a ferroelectric Pca2_1 ZrO₂(001) film sandwiched between Mo(110) electrodes under short-circuit conditions (8 cation planes thick, bcc Mo strained to fit the film, abrupt single-domain model, polarization counted from cubic fluorite, with 1/2 O removed for each outermost cation at its top interface, polarized toward the top interface) was studied in RPBE on r2SCAN+rVV10 geometries (remark: not checked against measurements; includes any change in the interface's reconstruction), where its uncorrected oxygen removal energy at the stoichiometric interface with respect to O₂ at 0 K equals 3.85 eV per O removed.